Simulation summary

## thermal ALD of Ni on Ni(111) from Ni(CH2CHCH2)Cp, then H2O2, doses: 10 Pa for 2 s then 100 Pa for 10 s, with 5 s purges
a mean-field microkinetic model on optB88-vdW//rev-vdW-DF2 (worse than guessing on published processes) results
remark: this model missed its lab check; the model has no sink for the precursor's carbon, so any that stays limits growth; no growth of Ni, with solid C favoured; that may be false, as this functional puts deposition too far uphill
net Ni loading per cycle at T = 100 °C: 0.00 atoms/nm²
net Ni loading per cycle at T = 200 °C: 0.00 atoms/nm²

## thermal ALD of NiSi on Ni/Si-terminated NiSi(010) (axes b < a < c) from Ni(EtCp)2, then SiH3CH3, doses: 10 Pa for 2 s then 100 Pa for 10 s, with 5 s purges
a mean-field microkinetic model on RPBE//rev-vdW-DF2 (worse than guessing on published processes) results
remark: this model missed its lab check; may include a sideways shift of the top layer, which this method favours; growth from the precursor alone may be false; the model has no sink for the precursor's carbon, so any that stays limits growth; no growth of NiSi, with solid SiC favoured; that may be false, as this functional puts deposition too far uphill
net Ni loading per cycle at T = 100 °C: 0.00 atoms/nm²
net Si loading per cycle at T = 100 °C: 0.00 atoms/nm²
net Ni loading per cycle at T = 200 °C: 0.00 atoms/nm²
net Si loading per cycle at T = 200 °C: 0.00 atoms/nm²